Computed values

When monoclinic SrSbAs in Cm, no. 8 is calculated with r2SCAN+rVV10, the colour CIELAB (L*) is 70, the colour CIELAB (a*) is 0.00, the colour CIELAB (b*) is -6 and the colour CIELAB (C*) is 6.
When tetragonal Ca2Ir2GeSi in P4mm, no. 99 is calculated with r2SCAN meta-GGA, the colour CIELAB (L*) is 74, the colour CIELAB (a*) is 0.00, the colour CIELAB (b*) is 9 and the colour CIELAB (C*) is 9.
We ran r2SCAN meta-GGA on tetragonal NbFeRuZn in I-4m2, no. 119 and found that its colour CIELAB (L*) is 78, its colour CIELAB (a*) is 3, its colour CIELAB (b*) is -2 and its colour CIELAB (C*) is 4.
We ran r2SCAN meta-GGA on tetragonal Zr2AgSn in P4/mmm, no. 123 and found that its colour CIELAB (L*) is 72, its colour CIELAB (a*) is 0.00, its colour CIELAB (b*) is 1 and its colour CIELAB (C*) is 1.